[vdW-DF-cx] NbWSe2Te2 (P-6m2, No. 187) (remark: doubtful: it includes the strain energy of another functional's geometry): formation energy = -0.43 eV atom⁻¹
[PBEsol] MgCd2HgSe4 (I-42m, No. 121): formation energy = -0.63 eV atom⁻¹
[PBEsol] HfPb2GeO8 (Cmm2, No. 35): formation energy = -1.70 eV atom⁻¹
[LDA] Sr2PdSe (R-3m) (remark: doubtful: it includes the strain energy of another functional's geometry): formation energy = -1.16 eV atom⁻¹
[PET-OMat-S (machine-learned potential)] Y4Zr3TaAs4 (C2/m, No. 12): formation energy = -0.96 eV atom⁻¹
[optB88-vdW] Nb4PdAg (Cmmm, No. 65): formation energy = -0.09 eV atom⁻¹
[revTPSS] Zr2RuIn (P4/mmm, No. 123) (remark: doubtful: it includes the strain energy of another functional's geometry): formation energy = -0.45 eV atom⁻¹
[r2SCAN] MnSi (Pm-3m, No. 221): formation energy = -0.12 eV atom⁻¹; vs expt.: MnSi (P213): formation enthalpy = -14.48 kcal/mol (298 K)
[PBEsol] La2Pd2SiAs (P-6m2, No. 187): formation energy = -1.09 eV atom⁻¹
[HSE06] chalcopyrite CuBSe2: formation energy = -0.24 eV atom⁻¹
[MS-B86bl] Au7Ge (Fm-3m, No. 225): formation energy = 0.03 eV atom⁻¹
[rSCAN] RbBiTe2 (R-3m, No. 166): formation energy = -0.71 eV atom⁻¹
[HSE06] TaCu2In (Fm-3m): formation energy = 0.20 eV atom⁻¹
[HSE06] Hg2Mg2STe2Se (Amm2, No. 38): formation energy = -0.74 eV atom⁻¹
[r2SCAN] HfZr2S5Se (P3m1, No. 156) (remark: doubtful: it includes the strain energy of another functional's geometry): formation energy = -1.78 eV atom⁻¹
[PET-OMat-S (machine-learned potential)] GaBiS2 (P2/c, No. 13): formation energy = -0.39 eV atom⁻¹
[BLYP] Hf2Ta2Al3 (P6/mmm, No. 191): formation energy = -0.18 eV atom⁻¹
[PBEsol] K2NaRhH6 (P-3m1, No. 164): formation energy = -0.37 eV atom⁻¹
[r2SCAN+rVV10] In6P2AsSb3 (P3m1): formation energy = -0.23 eV atom⁻¹
[PBEsol] LiNbPtZn (F-43m, No. 216): formation energy = -0.46 eV atom⁻¹
[r2SCAN+SOC] Hf2S (P-3m1, No. 164): formation energy = -1.15 eV atom⁻¹
[HSE06+D3(BJ)] CsTaOBrF3 (P1): formation energy = -2.89 eV atom⁻¹
[PET-OMat-S (machine-learned potential)] Pd2AgSn (P4/mmm, No. 123): formation energy = -0.32 eV atom⁻¹
[r2SCAN] Y3Sc3PtSi2 (P-62m, No. 189): formation energy = -0.82 eV atom⁻¹